Simulation summary

the reaction Si2H6* → SiH3SiH2* + H* on Mo(110) precovered with 10.7 F per nm², 1.12 nm² cell by harmonic transition-state theory on RPBE//rev-vdW-DF2 (remark: the layer has a lower arrangement that the search missed; any barrier to entering the layer is left out) => decadic logarithm of the reactive sticking coefficient at 300 °C in the absence of blocking by the layer -7.6